Computed values

β-gallia, gallium monovacancy, on the Ga site with 4 O neighbours at a mean 1.84 Å, net spin 1 μB at charge -2 and 0 μB at charge -3, in a metastable form at charge -3 | DD-r²SCAN (remark: one charge is never the lowest (negative U); an unsure charge correction; such barriers missed their lab check, and real ones can be far lower) | electron capture barrier Eb (classical, CCD, initial charge state q = -2) 0.17 eV | electron capture barrier from Marcus theory (initial charge state -2) 0.17 eV
aqueous cleavage of the Si-P bond of SiH2(OH)-PH2 (a cluster model of phosphorus-doped silicon) by OH⁻, 3 further explicit waters, etchant at 1 mol/L, associative path | ωB97M-V/SMD//B3LYP-D4 (remark: this method missed its lab check) | Δ‡G at 25 °C (greatest increase from the reactants or any preceding local minimum) 56.6 kJ mol⁻¹ | log10 of the Eyring rate constant per bond (s⁻¹) at 25 °C and 1 M etchant 2.9 | Eyring log(k2/M⁻¹ s⁻¹) per bond at 25 °C and infinite dilution 5.1
aqueous protolysis reaction [Ru(C₂H₇NO)(H₂O)₄]³⁺ ⇄ [Ru(C₂H₆NO)(H₂O)₄]²⁺ + H⁺, ligand, in any protonation state: ethanolamine | PBE0-D3(BJ)/SMD//B3LYP-D4 with no outer waters and a literature proton hydration energy (remark: the same calculation in ωB97M-V/SMD missed its lab check; the method's mean absolute error on like measurements is 4.1 log units) | pKa value at 25 °C -5.2
clean (110) facet of Mo, reaction MoCl5 → MoCl4* + Cl* at a full inhibitor layer of p-toluidine (bound by toluidine → C7H8N* + ½ H2; 2.0 per nm²), less one molecule per cell,, 1.54 nm² cell, gas at 10 Pa | transition-state theory on rev-vdW-DF2//r²SCAN+rVV10 (remark: not checked against measurements; an upper limit; other bonds change too; with estimated vibrations) | log10 of the site-normalised net rate (s⁻¹) at 250 °C, parallel reactions not considered 4.1 | log10 of the site-normalised net rate (s⁻¹) at 400 °C, parallel reactions not considered 4.1 | log10 of the site-normalised net rate (s⁻¹) at 550 °C, parallel reactions not considered 4.0
gas-phase dissociation HfCp2Cl⁺ → HfCp2 + Cl⁺ | ωB97M-V//ωB97X-D3(BJ) (remark: not checked against measurements; a ground state's spin is unsure) | 0 K dissociation energy 12.62 eV
α-cristobalite SiO2(101) with 4.9 single silanols per nm², surface O atom (bonded to H and Si, and to Hf of the adsorbate; donating an H bond to O; level with the adsorbate-free surface's top heavy atom) beside the adsorbed product of the step O-HfCl3* + H2Se → O-HfCl2(SeH)* + HCl (earlier: HfCl4 binds at O-H and loses Cl as HCl), coverage 0.61 per nm² | HSE06 ΔSCF on r²SCAN+rVV10 geometries (remark: its lab check passed, but had no case like this; the product may have lower forms) | O 1s BE (vs. E_vac of the adsorbate-free surface, one-point calibration to experiment) 539.44 eV | ΔBE(O 1s) vs. the substrate peak 1.49 eV
regular Si–O bond near the interface between amorphous SiO₂ and amorphous La₂O₃ on top of it, 2.7 Å into the amorphous SiO2 from interface 1, total charge 0, reaction: Si-O + H2 → Si-H + H-O | DFT-r2SCAN (remark: one path at one site in one model; may include a change elsewhere in the stack; not checked against measurements) | energy of the initial state with respect to the neutral site plus free H₂ 0.45 eV | transition-state energy relative to the isolated neutral site and gas-phase H₂ 2.32 eV | FS energy referenced to the separated reactants, neutral site and gas-phase H₂ 0.56 eV
dissociation of adsorbed Ti(NH₃)Br₃ into adsorbed Ti(NH₃)Br₂ and Br on the N/Ti-terminated TiN(100) surface | RPBE//rev-vdW-DF2 | forward barrier Ea,fwd, referenced to the adsorbed reactant 0.60 eV
coherently strained V on Mg(0001) | DFT-PBEsol (remark: the same calculation in r2SCAN+rVV10 missed its lab check on wetting) | energy cost per film atom of growing monolayer 1 from strain-free bulk metal (negative when wetting is favoured) 2.13 eV | areal energy cost of depositing the first monolayer from the bulk metal (negative if favorable) 3.92 J/m2 | E_buried − E_overlayer per film atom, for the first monolayer under the top substrate layer -0.53 eV
the gas-phase reaction TiBr → Ti + Br | CCSD(T)//PBE0-D3(BJ) (remark: a ground state's spin is unsure) | DH_298 (bond dissociation enthalpy) 348.0 kJ mol⁻¹
M-phase (P21/c) ZrO₂ (111) film with 2 layers of metal ions and vacuum on both sides, with 4 × (O replaced by 2 F) on each face per 49 Å² cell | r²SCAN+rVV10 (remark: not checked against measurements) | average net cation charge from Bader analysis in cation layer 1 from the surface, mean of both surfaces 2.75 e
isolated neutral He–Xe diatomic system, lowest electronic state found, the interaction energy over the bare nuclei's repulsion | scalar-relativistic r²SCAN (remark: this method missed its lab check on noble gases' repulsion below 80 eV) | screening function at an interatomic distance of 0.1 Å 0.464 | screening function at an interatomic distance of 0.125 Å 0.402 | screening function at an interatomic distance of 0.15 Å 0.354 | screening function at an interatomic distance of 0.2 Å 0.283 | screening function at an interatomic distance of 0.25 Å 0.227 | screening function at an interatomic distance of 0.3 Å 0.182
metathesis reaction Ir(CH₂CHCH₂)(CO)₃ + AlH₃ → IrH(CO)₃ + AlH₂(CH₂CHCH₂) in the gas phase | ωB97X-D3(BJ) | r(Ir–C) of the reacting bond in the first reactant 2.13 angstrom | Ir–C Mayer bond order in the first reactant (reacting bond) 1.79 | Hirshfeld atomic charge on iridium in reactant 1 0.07 e | Al–H bond length (reacting bond, second reactant) 1.59 angstrom | Mayer bond order of the second reactant's reacting aluminum–hydrogen bond 0.95 | aluminum partial charge in reactant 2 (Hirshfeld scheme) 0.49 e
wurtzite AlN with B on 8.33% of the cation sites and La on 8.33% of the cation sites, stress-free, one quasi-random Al40B4La4N48 cell, single domain | DFT (LDA) (remark: not checked against measurements) | piezoelectric coefficient e33 1.80 C/m² | piezoelectric coefficient e31 -0.54 C/m² | piezoelectric coefficient e15 -0.51 C/m² | clamped-film piezoelectric coefficient e31,f -1.23 C/m²
a-Ta₂O₅ slab with 4.7 surface OH per nm², reaction MoCl5 → MoCl4* + Cl* (with one of the surface's O pulled off it and onto the Mo in the product's settled form), 1.27 nm² cell | optB88-vdW//r²SCAN+rVV10 (remark: not checked against measurements; one patch of a glass that a learned potential made; other bonds change too; the slab has a lower form) | reaction energy from the separated reactants to the adsorbed products, with the surface annealed -2.55 eV
AlP (aluminium phosphide) in F4̄3m, cubic, interstitial hydrogen at an intrinsic stacking fault on the (111) plane, charge +1 | PBEsol on r²SCAN geometries (remark: not checked against measurements; the reference site may not be converged) | minimum segregation energy over sites in the planar fault, for the side of the polar fault on which the defect has the lower energy, negative if bound to the fault -0.072 eV | dopant segregation energy at the most favorable site near the fault, taken from the side of the polar fault with the lower dopant energy, negative values meaning segregation is favored -0.089 eV